formula, space group, theory, hyperbolic bandwidth [eV], average interband ε₂ between 800 and 2500 nm
Ag6In2Mg, P4_2/mnm, r²SCAN, 0.00, 26